According to r2SCAN+rVV10, Be-doped polar orthorhombic Hf0.5Zr0.5O2 (Pca2₁) with Be on 3.12% of cation sites and charge-compensating vacancies on 1.56% of O sites ((001) film, in-plane biaxial strain -2%, a single quasi-random Zr16Hf15BeO63 configuration) (remark: not checked against measurements) has a mean static k value at fixed strain of 21.4, a static dielectric constant normal to the film at fixed strain of 23.8, a ⟨ε∞⟩ of 4.83, a static k value along the long a-axis at fixed strain of 18.3, a constant-strain static dielectric constant, b-axis component of 22.1 and a static k value along the polar c axis at fixed strain of 23.8.
At the transition-state theory on CCSD(T)//PBE0-D3(BJ) level, the gas-phase reaction InH2(NEtMe) → InH3 + MeN=CHMe (remark: not checked against measurements) shows a log10 of the high-pressure-limit rate constant in s⁻¹ at 200 °C of -1.5, a log10 of the high-pressure-limit rate constant in s⁻¹ at 300 °C of 1.2 and a log10 of the high-pressure-limit rate constant in s⁻¹ at 400 °C of 3.0.
According to detailed balance with unit sticking on optB88-vdW//rev-vdW-DF2, CH3CH(CH3)OH adsorbed on Si/Ti-terminated C54-TiSi2(131) (axes a < b < c) (remark: the same calculation in rev-vdW-DF2 missed its lab check on binding energies) has a log10 of the rate constant for desorption in s⁻¹ at 200 °C of 0.6, a log10 of the rate constant for desorption in s⁻¹ at 300 °C of 3.3 and a log10 of the rate constant for desorption in s⁻¹ at 400 °C of 5.2.
According to r2SCAN meta-GGA, an In atom (bonded to 5 O; to 6 O without the defect; 2.49 Å from the defect) at an O vacancy holding one H (charge +1; as H on metal; the missing O was bonded to 2 In, 1 Ga and 1 Zn; nearest metals Ga at 1.8 Å, Zn at 2.0 Å, In at 2.5 Å, In at 3.1 Å and In at 3.7 Å) in a-InGaZnO4 at a low density of 5.24 g/cm³ (remark: not checked against measurements; a learned potential made the glass; without the cell's charged background, about 0.2 eV higher per unit of positive charge; with the core hole its sign may differ) has an initial-state In 1s core-level binding energy shift relative to the In average in the defect-free film of 0.64 eV and an initial-state chemical shift of the In 1s XPS binding energy from the same atom's defect-free value of 0.21 eV.
According to ωB97M-V//r2SCAN+rVV10, the reaction N-H* + Ru(tmm)(CO)3 → N-Ru(CO)3(tmm·H)* (Ru(tmm)(CO)3 = tricarbonyl(trimethylenemethane)ruthenium) at a full inhibitor layer of butanal (bound by butanal → C4H8O*; 0.9 per nm²) on a-Si3N4 slab terminated by NH2 (4.3 nm⁻²) and NH (4.3 nm⁻²) (1.16 nm² supercell) (remark: not checked against measurements; from a constrained structure, not a true saddle; its edge-sharing tetrahedra may be unusually reactive; one patch of a glass that a learned potential made; the slab has a lower form; the true top may be higher) has an apparent barrier (transition state vs. separated reactants) of 0.32 eV, an Ea from the adsorbed state of 1.15 eV and an increase in TS energy caused by the inhibitor, relative to the uninhibited surface, each at its best site of -0.23 eV.
At the ωB97M-V//ωB97X-D3(BJ) level, the gas-phase dissociation Pd(acac)⁻ → Pd + acac⁻ (acac: acetylacetonato) (remark: not checked against measurements) shows a ΔE_diss(0 K) of 0.50 eV.
At the RPBE on r2SCAN+rVV10 geometries level, lone copper adatom on suspended monolayer 1H-WSe2 with one oxygen dopant replacing an Se atom of the upper face (remark: not checked against measurements) shows a through-sheet diffusion barrier from above, starting at the landing site of 2.75 eV and an out-of-plane diffusion barrier across the sheet from the bottom side, from the landing site of 2.82 eV.
At the LAK on r2SCAN geometries level, a Ga atom (bonded to 4 O at 1.82 to 1.90 Å) (the higher in coupling of 2 such) in amorphous InGaZnO_x (In/Ga/Zn molar ratio 4/2/3) (quenched sample no. 5, free of defects) (remark: such values missed their lab check; a learned potential made the glass) shows a C_Q(⁷¹Ga) of 16.2 MHz.
According to r2SCAN meta-GGA, the O vacancy in W(110)/m-HfO2(010)/W(110) with Δn_O = +5.6 nm⁻² (site coordinated to 2 Hf and 1 W, 1.9 Å from the electrode's surface plane at interface 2, 9.4×10¹³ cm⁻²) (remark: one site in one model; not checked against measurements) has an E^f at EF of the metal electrode, vs. O2 molecules of 4.68 eV, an oxygen scavenging energy of this site, with the O ending as an interstitial in the electrode interior (negative = favorable) of 4.85 eV and an energy to move O from this site to the nearer interface (negative if favorable) of 0.81 eV.
At the transition-state theory on PBEsol with r2SCAN+rVV10's prefactor level, a single Au adatom at a B step (with a triangular microfacet) of Au(111) (remark: the same calculation in r2SCAN+rVV10 missed its lab check on barriers) shows a rate constant k(25 °C) per path for descent of the step by hopping of 7.8e+06 s⁻¹, a rate constant k(100 °C) per path for descent of the step by hopping of 9e+07 s⁻¹, a rate constant k(250 °C) per path for descent of the step by hopping of 1.4e+09 s⁻¹ and a rate constant k(400 °C) per path for descent of the step by hopping of 6.8e+09 s⁻¹.
According to RPBE on rescaled r2SCAN geometries, the V_Ni–Ar complex in NiAl in No. 221 (Ar adjacent to 8 Al and 6 Ni) (remark: not checked against measurements; the small cell strains the interstitial, raising its energy) has a vacancy trapping energy of interstitial argon neglecting zero-point energy (positive when trapping is favorable) of 4.15 eV and a trapping energy of interstitial argon at the vacancy (positive if trapping is favourable, including r2SCAN zero-point energy) of 4.16 eV.
According to r2SCAN+rVV10, an O atom (in C6H17HfN2O; bonded to H and Hf, and to Hf of the surface) of the adsorbed product of the step O-Hf(NEtMe)3* + H2O → O-Hf(NEtMe)2(OH)* + HNEtMe (earlier: Hf(NEtMe)4 binds at O-H and loses NEtMe as HNEtMe) on hydroxylated monoclinic HfO2 (001) facet with 7.6 μ-OH groups per nm² (adsorbed at a surface density of 0.95 × 10¹⁴ per cm²) (remark: the product may have lower forms) has an internuclear distance of the oxygen-hydrogen bond of 0.96 Å, an internuclear distance of the oxygen-hafnium bond of 2.09 Å, a distance from adsorbate O to the bonded surface Hf atom of 2.26 Å and a height h above the top non-H atom of the adsorbate-free slab of 0.9 Å.